Calculated properties

## hexagonal GeNiSc [P-62m]
r²SCAN+rVV10 results
mean atomic volume: 15 A^3/atom

## hexagonal Si3Sn [P-6m2], [0001] axis strained by +1%, remaining dimensions unchanged
r²SCAN+rVV10 results
electronic DOS in a window of about ±0.2 eV centered on the Fermi energy: 0.100 states/eV per atom

## YPdAl5 [P4/mmm]
DFT (PBEsol) results
electronic DOS in a window of about ±0.2 eV centered on the Fermi energy: 0.310 states/eV per atom
polycrystalline shear modulus in the Voigt-Reuss-Hill approximation: 63.51 GPa
aggregate Young's modulus Y (VRH): 156.1 GPa
elastic stiffness c11: 202.0 GPa
elastic stiffness c12: 25.56 GPa
elastic stiffness c13: 53.42 GPa

## orthorhombic AlCuGa2Ge2Sc3 [Amm2]
DFT (PBEsol) results
K0: 98 GPa

## ICl3 [P-1]
r²SCAN+D3(BJ) results
minimum optical phonon frequency ω_min at the Γ point (imaginary modes negative): 53.26 cm-1

## orthorhombic Ag3Co2PdSc3Zn3 [Imm2]
HSE06 hybrid DFT results
electronic DOS in a window of about ±0.4 eV centered on the Fermi energy: 0.405 states/eV per atom
spin polarization around the Fermi energy: 6.49 %
max. atomic spin moment ms: 1.935 Bohr magnetons

## rhombohedral GaLaPd2 [R-3m]
DFT (PBEsol) results
mean atomic volume: 20 A^3/atom

## monoclinic BiSTe [C2/m]
DFT (PBEsol) results
length of lattice vector a: 15.14 Å
cell parameter along the b axis: 4.244 Å
unit cell dimension c: 5.666 Å
mass per unit volume: 6.769 g/cm^3
average nearest-neighbour interatomic distance: 2.727 Å
lattice angle β of the conventional cell: 96.36 degrees

## hexagonal AuBaSn [P63/mmc], (11-20)-plane biaxial strain: +1.5%
r2SCAN meta-GGA results
theoretical bandgap energy: 0.0 eV

## orthorhombic AlGa2In2N5 [Imm2]
r2SCAN meta-GGA results
mass per unit volume: 6.092 g/cm^3
average nearest-neighbour interatomic distance: 1.961 Å
length of lattice vector a: 3.285 Å
cell parameter along the b axis: 16.74 Å
unit cell dimension c: 4.621 Å
⟨dNN⟩ (N site, 4-fold coordination): 2.027 Å

## tetragonal AgCuHgS4Sn [I-4]
HSE06 hybrid DFT results
mean atomic volume: 23 A^3/atom

## tetragonal NbNi2 [I4/mmm]
vdW-DF3-opt1 results
mean atomic volume: 13 A^3/atom